First-principles data

Calculations on a nanosheet of ordered MoS0.5SeTe0.5 with mTASK (remark: doubtful) yield an E_vac − E_CBM of 3.2 eV. Calculations on a neutral Co vacancy defect (next to 10 Co and 2 Cu) in Co8Cu (#139) (27-atom cell) with DFT-r2SCAN yield a density of states within about 0.4 eV of the Fermi energy of 0.765 states/eV per atom, a spin polarization near E_F of -66.36 %, a total magnetization of the cell of 42.12 μ_B and a largest local magnetic moment (spin contribution) of 1.988 μ_B. Calculations on the (11-20) surface plane of AuInBi (#156) (4.7 Å film) with DFT-HSE06 (remark: doubtful: it includes the strain energy of another functional's geometry) yield an E_surf of 0.5 J/m². With optPBE-vdW, we obtain for a Bi-on-Se substitution (site 5 of 5) in ordered PtS0.6SeTe0.4 (#156) (20% Bi) a density of states within about 0.4 eV of the Fermi energy of 0.332 states/eV per atom. With DFT-PBEsol, we obtain for a neutral Al self-interstitial in GaAl6PAs6 (#160) (42-atom cell) a calculated energy separation between the highest filled and lowest empty states of 0.000 eV. With DFT-PBEsol, we obtain for a neutral Ge-on-Pt antisite in PtGaGe (F-43m) (24-atom cell) a density of states within about 0.4 eV of the Fermi energy of 0.322 states/eV per atom. Calculations on a vanadium-on-Ta substitution in Hf2Ta2CN3 (#164) (1 in 8) with DFT-HSE06 yield a substitution energy of 0.7 eV. With DFT-r2SCAN, we obtain for ScTaGa (P4/nmm) a mean atomic volume of 19 Å³/atom. Calculations on the neutral He interstitial in Yb2RuH6 (#225) (36-atom cell, from the pure elements) with LAK (remark: doubtful: it includes the strain energy of another functional's geometry) yield a ΔE_f of 1.1 eV. With HSE06+D3(BJ), we obtain for I substituting for Se (site 1 of 3) in ZrSn4S7Se3 (P3m1) (1 in 9) (remark: doubtful: it includes the strain energy of another functional's geometry) a substitution energy of 0.4 eV. Calculations on the (10-10) surface plane of ordered Cd0.5Hg0.5S (#166) (4.7 Å film) with r²SCAN+D3(BJ) yield an E_surf of 0.7 J/m². Calculations on a thin film exposing the (101) face of Ti4PtZn (about 9 Å thick, with Hf for the outermost Ti) with DFT-PBEsol yield a density of states within about 0.2 eV of the Fermi energy of 0.912 states/eV per atom.